DFT results

With DFT (r2SCAN), we obtain for S_Si substitutional impurity at the TiSi(001)∥Si(111) interface (1.95×10¹⁴ cm⁻²) (remark: the contact is strongly strained; a lone dopant may differ; an idealized interface; this method failed its lab check) an energy relative to the main interface site (in place of Si, in the interior of TiSi) of 1.21 eV. Calculations on the Ca$_4$As$_2$O(001)/Ba$_3$P$_{14}$(010) heterojunction with r²SCAN+rVV10 with HSE06 band edges yield a valence offset (film less substrate) of 0.59 eV and a conduction offset (film less substrate) of 0.01 eV. Calculations on largely disordered Sr on amorphous ZrO2 with 4.5 O/nm² between them with r²SCAN with HSE06 band edges (remark: a learned potential made the glass; doubtful) yield a hole barrier of 4.418 eV. With DFT (r2SCAN), we obtain for amorphous SiO$_2$/largely crystalline HfO$_2$ with a mixed oxide layer of 75% Zr and 25% Na (remark: a learned potential made the glass) a threshold shift of -0.462 V, an added thickness of 2.401 Å and an energy per cation from its crystalline oxide of -0.113 eV. With r²SCAN with hybrid band edges, we obtain for amorphous Hf0.6Si0.4O1.45N0.36 on GaN (remark: a learned potential made the glass) a hole barrier of 0.322 eV. With r²SCAN+rVV10, we obtain for a film of KLaTe$_2$(10$\bar{1}$1) on InAs(110) a work of separation of 0.38 J/m², a shortest distance across of 2.89 Å and an interface dipole of -0.96 eV. Calculations on a film of Cd(0001) on Si$_2$N$_2$O(110) with r²SCAN+rVV10 yield a spacing of 2.15 Å. Calculations on P6₃/mmc BaNiO₃(10-10) covered by Imm2 Cu₂SnTe₃(121) with r²SCAN+rVV10 yield a shortest distance across of 2.18 Å and an interface dipole of 2.24 eV. With r²SCAN+rVV10 with HSE06 band edges, we obtain for a film of Ru(0001) on LaOCl(001) an electron barrier of 1.83 eV. Calculations on amorphous Ta0.8Hf0.2O2.4 on 4H-SiC with dielectric-dependent PBE0 (remark: a learned potential made the glass) yield a calculated insulator gap of 5.756 eV. Calculations on a TaB contact on SiGe(110) with r²SCAN with HSE06 band edges (remark: this method failed its lab check) yield an electron barrier of 0.53 eV and a hole barrier of 0.51 eV. With r²SCAN+rVV10, we obtain for a film of Gd$_3$BiO$_3$(001) on SrMg$_2$As$_2$(0001) a work of separation of 1.16 J/m², a shortest distance across of 2.00 Å and an interface dipole of -0.94 eV.